[OFR2] Sn2Si7C (R3m), (0001) in-plane biaxial strain of +1.5%: density of states within about 0.2 eV of the Fermi energy = 0.070 states/eV per atom
[HSE12s] Mn2FeSn3 (Cmmm): density of states within about 0.2 eV of the Fermi energy = 0.331 states/eV per atom, spin polarization P close to the Fermi level = -0.75 %, highest spin moment of any atom = 4.323 Bohr magnetons
[DFT-LDA] MnAgZnIn (P4mm) (remark: doubtful: it relaxed to a cell whose proportions differ from the given one's by over 8%): density of states within about 0.2 eV of the Fermi energy = 0.456 states/eV per atom, average vF = 3.929 10⁵ m/s, spin polarization P close to the Fermi level = -21.73 %, highest spin moment of any atom = 2.268 Bohr magnetons
[DFT (PBEsol)] MoPt2Au2 (P-3m1), +1% uniaxial strain along [1-100]: density of states within about 0.2 eV of the Fermi energy = 0.864 states/eV per atom, energy difference ΔE with respect to the unstrained lattice = 0.709 meV atom⁻¹, uniaxial stress (+ tensile, − compressive) = 1.273 GPa